DFT results

MgCe2Cu2 in P4/mbm, substitutional Ag impurity at the Mg site, 1 out of 6 by DFT (PBEsol) => density of states within about 0.4 eV of the Fermi energy 3.535 states/eV per atom, spin polarization near EF 24.22 %, largest on-site spin moment 0.307 Bohr magnetons
Sr2ZnO2I2 in I4/mmm, isolated sheet, thickness of 3 layers by HISS+SOC => theoretical lowest direct bandgap 4.347 eV, directionally averaged hole effective mass (harmonic mean) 0.455 m_e
BaAlGe in P6_3/mmc, neutral Ge monovacancy, 48-atom supercell, referenced to the pure elements by hybrid DFT (HSE06) (remark: doubtful: it includes the strain energy of another functional's geometry) => energy of formation 2.58 eV
TiTaNbIr in F-43m, neutral Ti monovacancy, 32-atom supercell, referenced to the pure elements by DFT (r2SCAN) => energy of formation 3.79 eV
(010)-oriented Ag2AsS3 surface in Imm2, 5.7 Å thick film by DFT (PBEsol) => density of states within about 0.2 eV of the Fermi energy 0.374 states/eV per atom
BaEr2NiO5 in Immm, (100) surface, 3.7 Å film by r2SCAN+SOC => E_vac − E_CBM 2.31 eV
TaW2MoS8 in Cm, substitutional As impurity at the S site (site 1 of 8), 1 out of 32 by DFT (r2SCAN) => density of states within about 0.4 eV of the Fermi energy 0.331 states/eV per atom
Co2Ga3 in P-3m1 by DFT (PBEsol) => density of states within about 0.4 eV of the Fermi energy 0.764 states/eV per atom